Computed values

## HfSnSe4 (space group C2/m)
GLLB-SC results
electron band mass: 0.63 m_e

## MoMgPbSrO₆ (space group No. 82)
r2SCAN+rVV10 results
electron band mass: 1.19 m_e

## ordered Mg₀.₅Cd₀.₅SiAs₂ (space group No. 82)
GGA-PBEsol results
electron band mass: 0.13 m_e

## WSTe (space group No. 164)
PBE+D3(BJ) results
remark: doubtful: the gap is so narrow that the bands may be inverted
electron band mass: 0.68 m_e

## V₂MgO₆ (space group No. 38)
GGA-PBE results
electron band mass: 1.88 m_e

## HgSbAsO₆ (space group No. 149)
r²SCAN results
electron band mass: 0.21 m_e

## AlGaIn₄N₆ (space group No. 8)
mBJ results
electron band mass: 0.18 m_e

## CdTeMoO₆ (space group No. 113)
PBE+D3(BJ) results
electron band mass: 1.59 m_e

## Ni₂Y₂SiTe (space group No. 160)
GGA-PBE results
electron band mass: 0.57 m_e

## ordered Mg₀.₅Zn₀.₅Br₁.₅Cl₀.₅ (space group No. 2)
PBE+D3(BJ) results
electron band mass: 0.38 m_e

## In₂AlSc₃N₆ (space group No. 12)
LDA (VWN) results
electron band mass: 0.53 m_e

## Pb2SnS2Te (space group P3m1)
GGA-PBE results
remark: doubtful: the gap is so narrow that the bands may be inverted
electron band mass: 0.12 m_e

## LuY₃O₆ (space group No. 8)
r²SCAN results
electron band mass: 0.81 m_e

## ordered Zn₂Sn₀.₅Si₀.₅O₄ (space group No. 216)
r2SCAN+D3(BJ)-ATM results
electron band mass: 0.27 m_e

## BiSnSbTe₄ (space group No. 160)
r²SCAN results
electron band mass: 0.16 m_e

## 1T-HfS₂ (space group No. 164), 2D slab, 4-layer
GGA-PBE results
electron band mass: 0.43 m_e

## PtSn₂SSe₅ (space group No. 8), 2D slab, thickness 1 layer
r2SCAN+D3(BJ) results
remark: doubtful
electron band mass: 0.66 m_e

## Ge₂PBr (space group No. 31), 2D slab, 2-layer
DFT-LDA results
remark: doubtful
electron band mass: 0.37 m_e

## ordered K₀.₅Rb₀.₅MnF₃ (space group No. 225)
GGA-PBEsol results
remark: not the ground state
electron band mass: 0.47 m_e

## ICl₃F₁₂ (space group No. 8)
rev-vdW-DF2 results
remark: doubtful
electron band mass: 4.29 m_e

## ordered SnS₀.₅Se₁.₅ (space group No. 8), 2D slab, 3-layer
PBEsol+D3 results
remark: doubtful
electron band mass: 0.35 m_e

## Ge4SOSeTe (space group Pm)
DFT-LDA results
electron band mass: 0.38 m_e

## ZnSn₃O₄ (space group No. 25), 2D slab, 2-layer
PBE+D3(BJ) results
electron band mass: 0.80 m_e

## HgCd₂F₆ (space group No. 71)
GLLB-SC results
electron band mass: 0.48 m_e

## Ge3CSi4O16 (space group C2)
GGA-PBEsol results
electron band mass: 0.68 m_e

## K₂H₄PN (space group No. 6)
GGA-PBEsol results
electron band mass: 0.42 m_e

## Pb₂SeSO₆ (space group No. 6)
GGA-PBEsol results
electron band mass: 0.56 m_e

## K2NiF4-type CdRb₂Cl₄
MS2 results
electron band mass: 0.51 m_e

## Sn2SiGeO8 (space group Immm)
GGA-PBE results
electron band mass: 0.21 m_e

## ordered Cd₀.₅Mg₀.₅Cl₂ (space group No. 12), 2D slab, 2-layer
PBEsol+D3(BJ) results
electron band mass: 0.43 m_e

## orthorhombic GeS, 2D slab, thickness 1 layer
r²SCAN results
remark: doubtful
electron band mass: 0.29 m_e

## Sc₂AsPO₈ (space group No. 119)
TASK results
electron band mass: 0.85 m_e